Calculated properties

Task: estimate the PBEsol+DMFT result for the rhodium platinum germanide RhPtGe (F-43m, No. 216).
Answer: maximum dynamically screened moment of a d shell in the paramagnetic state 0.036 μB, max. instantaneous d moment 1.175 μB and quasiparticle mass enhancement 1.076

Task: estimate the PBEsol result for sodium bismuth sulfide (NaBiS2) (R-3m, No. 166) (remark: without LO-TO splitting).
Answer: maximum zone-center phonon frequency (no LO-TO splitting) 252 cm^-1